DFT results

Q: What does r2SCAN+rVV10 give for dicobalt hexacarbonyl tert-butylacetylene adsorbed on a free monolayer of MoS2, with one top S in 16 missing (coverage 0.72 per nm², intact)?
A: The net QTAIM charge of the adsorbate is -0.04 e and the ΔE<sub>vac</sub> on adsorption is 0.12 eV.

Q: What does r²SCAN give for an O atom (bonded to 1 In, 1 Ga and 1 Zn; 3.27 Å from the defect) at an O vacancy holding one H (charge -1; as H on metal; the missing O was bonded to 1 Ga and 3 Zn; nearest metals Ga at 1.7 Å, Zn at 1.8 Å, Zn at 2.1 Å, Ga at 3.7 Å and In at 3.7 Å) in InGaZnO<sub>4</sub> (amorphous, low density, 4.75 g/cm³) (remark: such values missed their lab check; a learned potential made the glass; it may ionize in a larger cell; metals trap two of the electrons, and in HSE06 such forms are almost never as stable as charge +1)?
A: The ¹⁷O NMR quadrupolar coupling parameter C_Q is -3.28 MHz and the EFG tensor asymmetry is 0.89.